When undoped AgCl (Fm-3m) is measured, the band gap is 3.29 eV (indirect). Mg_Ag in chlorargyrite (AgCl) (25% Mg doping) was studied in mBJ, where its calculated largest Eg near the Fermi energy equals 2.006 eV and its calculated HOMO-LUMO energy gap ΔEHL equals 0.000 eV. The (001) surface plane of CuAuSn (I4/mmm) (film thickness 13.0 Å) was studied in WC, where its N(E) within ~0.2 eV of EF equals 0.341 states/eV per atom.